Computed values

At the GGA-PBEsol level, Sr2RbAsBr2 (P-6m2, hexagonal) shows a lowest optical phonon at the zone centre (negative if imaginary) of 40.14 cm⁻¹.
At the PET-MAD-S 1.6 (machine-learned potential) level, ZrMoN2 (P-6m2) shows a lowest optical phonon at the zone centre (negative if imaginary) of 173.4 cm⁻¹.